Calculations on Zr2TiPd in P4/mmm, #123 with r2SCAN yield an ε2 at 3 eV excluding the intraband (Drude) term of 12 and an ε2 at 5 eV excluding the intraband (Drude) term of 9.0. Calculations on La3NiIr2Sn3 in P-62m, #189 with r2SCAN yield an ε2 at 3 eV excluding the intraband (Drude) term of 18 and an ε2 at 5 eV excluding the intraband (Drude) term of 9.9. Calculations on Ti2TaZn in P4/mmm, #123 with r2SCAN yield an ε2 at 0.5 eV excluding the intraband (Drude) term of 73, an ε2 at 0.75 eV excluding the intraband (Drude) term of 46, an ε2 at 1 eV excluding the intraband (Drude) term of 31, an ε2 at 1.25 eV excluding the intraband (Drude) term of 24, an ε2 at 1.5 eV excluding the intraband (Drude) term of 19 and an ε2 at 2 eV excluding the intraband (Drude) term of 20. Calculations on Ca3Ga8 in Immm with r2SCAN yield an ε2 at 3 eV excluding the intraband (Drude) term of 17 and an ε2 at 5 eV excluding the intraband (Drude) term of 6.7. With r2SCAN, we obtain for Fe4Rh5Au in P4/mmm an ε2 at 0.5 eV excluding the intraband (Drude) term of 23, an ε2 at 0.75 eV excluding the intraband (Drude) term of 21, an ε2 at 1 eV excluding the intraband (Drude) term of 29, an ε2 at 1.25 eV excluding the intraband (Drude) term of 37, an ε2 at 1.5 eV excluding the intraband (Drude) term of 34 and an ε2 at 2 eV excluding the intraband (Drude) term of 30. With r2SCAN, we obtain for Ni20Ga3B6 in Fm-3m, #225 an ε2 at 3 eV excluding the intraband (Drude) term of 13 and an ε2 at 5 eV excluding the intraband (Drude) term of 6.9. With r2SCAN, we obtain for Rh3PtSi2 in Pmc21 an ε2 at 3 eV excluding the intraband (Drude) term of 13 and an ε2 at 5 eV excluding the intraband (Drude) term of 8.2. Calculations on KLi4Cu3F12 in Im-3, #204 with r2SCAN yield an ε2 at 0.5 eV excluding the intraband (Drude) term of 0.00, an ε2 at 0.75 eV excluding the intraband (Drude) term of 0.00, an ε2 at 1 eV excluding the intraband (Drude) term of 0.23, an ε2 at 1.25 eV excluding the intraband (Drude) term of 0.18, an ε2 at 1.5 eV excluding the intraband (Drude) term of 0.12 and an ε2 at 2 eV excluding the intraband (Drude) term of 0.05. Calculations on BiNbSe2 in R-3m, #166 with r2SCAN yield an ε2 at 0.5 eV excluding the intraband (Drude) term of 108, an ε2 at 0.75 eV excluding the intraband (Drude) term of 54, an ε2 at 1 eV excluding the intraband (Drude) term of 32, an ε2 at 1.25 eV excluding the intraband (Drude) term of 24, an ε2 at 1.5 eV excluding the intraband (Drude) term of 17 and an ε2 at 2 eV excluding the intraband (Drude) term of 10. With r2SCAN+rVV10, we obtain for ordered K0.5Li0.5AgCl3 in P1, #1 an ε2 at 0.5 eV excluding the intraband (Drude) term of 28, an ε2 at 0.75 eV excluding the intraband (Drude) term of 5.5, an ε2 at 1 eV excluding the intraband (Drude) term of 3.6, an ε2 at 1.25 eV excluding the intraband (Drude) term of 7.2, an ε2 at 1.5 eV excluding the intraband (Drude) term of 3.8 and an ε2 at 2 eV excluding the intraband (Drude) term of 2.5. With r2SCAN, we obtain for Sr2Zn7Si in P-4m2, #115 an ε2 at 3 eV excluding the intraband (Drude) term of 11 and an ε2 at 5 eV excluding the intraband (Drude) term of 4.9. With r2SCAN, we obtain for Cu2PdSiS4 in I-42m, #121 an ε2 at 0.5 eV excluding the intraband (Drude) term of 31, an ε2 at 0.75 eV excluding the intraband (Drude) term of 24, an ε2 at 1 eV excluding the intraband (Drude) term of 16, an ε2 at 1.25 eV excluding the intraband (Drude) term of 7.4, an ε2 at 1.5 eV excluding the intraband (Drude) term of 6.4 and an ε2 at 2 eV excluding the intraband (Drude) term of 1.2. Calculations on Sc3Cu9Ga2 in Immm with r2SCAN yield an ε2 at 0.5 eV excluding the intraband (Drude) term of 127, an ε2 at 0.75 eV excluding the intraband (Drude) term of 64, an ε2 at 1 eV excluding the intraband (Drude) term of 39, an ε2 at 1.25 eV excluding the intraband (Drude) term of 29, an ε2 at 1.5 eV excluding the intraband (Drude) term of 24 and an ε2 at 2 eV excluding the intraband (Drude) term of 12. Calculations on BaSrGa2Si2 in P-3m1 with r2SCAN yield an ε2 at 3 eV excluding the intraband (Drude) term of 11 and an ε2 at 5 eV excluding the intraband (Drude) term of 6.9. With r2SCAN, we obtain for TbNiIn2 in Cmcm, #63 an ε2 at 0.5 eV excluding the intraband (Drude) term of 44, an ε2 at 0.75 eV excluding the intraband (Drude) term of 27, an ε2 at 1 eV excluding the intraband (Drude) term of 31, an ε2 at 1.25 eV excluding the intraband (Drude) term of 26, an ε2 at 1.5 eV excluding the intraband (Drude) term of 30 and an ε2 at 2 eV excluding the intraband (Drude) term of 19. Calculations on Ca2Pt5Si3 in Ibam with r2SCAN yield an ε2 at 3 eV excluding the intraband (Drude) term of 9.9 and an ε2 at 5 eV excluding the intraband (Drude) term of 6.2. With r2SCAN, we obtain for Hf8CN4 in R-3m, #166 an ε2 at 3 eV excluding the intraband (Drude) term of 11 and an ε2 at 5 eV excluding the intraband (Drude) term of 5.4. With r2SCAN, we obtain for SrLaAgZn in F-43m, #216 an ε2 at 0.5 eV excluding the intraband (Drude) term of 39, an ε2 at 0.75 eV excluding the intraband (Drude) term of 40, an ε2 at 1 eV excluding the intraband (Drude) term of 24, an ε2 at 1.25 eV excluding the intraband (Drude) term of 15, an ε2 at 1.5 eV excluding the intraband (Drude) term of 12 and an ε2 at 2 eV excluding the intraband (Drude) term of 15. With r2SCAN, we obtain for Sc2CuGa in Fm-3m an ε2 at 3 eV excluding the intraband (Drude) term of 11 and an ε2 at 5 eV excluding the intraband (Drude) term of 10. With r2SCAN, we obtain for Pd5TlAs in P4/mmm, #123 an ε2 at 0.5 eV excluding the intraband (Drude) term of 30, an ε2 at 0.75 eV excluding the intraband (Drude) term of 48, an ε2 at 1 eV excluding the intraband (Drude) term of 63, an ε2 at 1.25 eV excluding the intraband (Drude) term of 45, an ε2 at 1.5 eV excluding the intraband (Drude) term of 36 and an ε2 at 2 eV excluding the intraband (Drude) term of 26. With r2SCAN, we obtain for Mg2RhAl6 in P-3m1 an ε2 at 3 eV excluding the intraband (Drude) term of 18 and an ε2 at 5 eV excluding the intraband (Drude) term of 4.9. Calculations on YNiRh in Imma, #74 with r2SCAN yield an ε2 at 0.5 eV excluding the intraband (Drude) term of 59, an ε2 at 0.75 eV excluding the intraband (Drude) term of 55, an ε2 at 1 eV excluding the intraband (Drude) term of 55, an ε2 at 1.25 eV excluding the intraband (Drude) term of 43, an ε2 at 1.5 eV excluding the intraband (Drude) term of 27 and an ε2 at 2 eV excluding the intraband (Drude) term of 23. With r2SCAN, we obtain for IrPd3Al4 in P4/mmm, #123 an ε2 at 0.5 eV excluding the intraband (Drude) term of 56, an ε2 at 0.75 eV excluding the intraband (Drude) term of 26, an ε2 at 1 eV excluding the intraband (Drude) term of 15, an ε2 at 1.25 eV excluding the intraband (Drude) term of 12, an ε2 at 1.5 eV excluding the intraband (Drude) term of 8.2 and an ε2 at 2 eV excluding the intraband (Drude) term of 5.9. Calculations on YCuIn in P63/mmc with r2SCAN yield an ε2 at 0.5 eV excluding the intraband (Drude) term of 30, an ε2 at 0.75 eV excluding the intraband (Drude) term of 32, an ε2 at 1 eV excluding the intraband (Drude) term of 20, an ε2 at 1.25 eV excluding the intraband (Drude) term of 14, an ε2 at 1.5 eV excluding the intraband (Drude) term of 19 and an ε2 at 2 eV excluding the intraband (Drude) term of 10. Calculations on Tl2PtI5 in Fmmm, #69 with r2SCAN+rVV10 yield an ε2 at 3 eV excluding the intraband (Drude) term of 3.2 and an ε2 at 5 eV excluding the intraband (Drude) term of 4.0. With r2SCAN, we obtain for Ag2AsS2 in C2/m, #12 an ε2 at 3 eV excluding the intraband (Drude) term of 5.7 and an ε2 at 5 eV excluding the intraband (Drude) term of 5.8. Calculations on Sc2Bi in I4/mmm, #139 with r2SCAN yield an ε2 at 3 eV excluding the intraband (Drude) term of 16 and an ε2 at 5 eV excluding the intraband (Drude) term of 9.7. Calculations on La6AsP2S3 in C2/m, #12 with r2SCAN+rVV10 yield an ε2 at 3 eV excluding the intraband (Drude) term of 5.4 and an ε2 at 5 eV excluding the intraband (Drude) term of 6.9. Calculations on La3YIn in Cmcm with r2SCAN yield an ε2 at 0.5 eV excluding the intraband (Drude) term of 83, an ε2 at 0.75 eV excluding the intraband (Drude) term of 56, an ε2 at 1 eV excluding the intraband (Drude) term of 47, an ε2 at 1.25 eV excluding the intraband (Drude) term of 36, an ε2 at 1.5 eV excluding the intraband (Drude) term of 30 and an ε2 at 2 eV excluding the intraband (Drude) term of 23. With r2SCAN, we obtain for NbNi4Ge2 in P42/mnm, #136 an ε2 at 3 eV excluding the intraband (Drude) term of 12 and an ε2 at 5 eV excluding the intraband (Drude) term of 9.1. With r2SCAN, we obtain for NbW5Mo6 in Immm, #71 an ε2 at 3 eV excluding the intraband (Drude) term of 24 and an ε2 at 5 eV excluding the intraband (Drude) term of 24. Calculations on La2Al3 in Cmce with r2SCAN yield an ε2 at 0.5 eV excluding the intraband (Drude) term of 45, an ε2 at 0.75 eV excluding the intraband (Drude) term of 36, an ε2 at 1 eV excluding the intraband (Drude) term of 30, an ε2 at 1.25 eV excluding the intraband (Drude) term of 31, an ε2 at 1.5 eV excluding the intraband (Drude) term of 27 and an ε2 at 2 eV excluding the intraband (Drude) term of 25.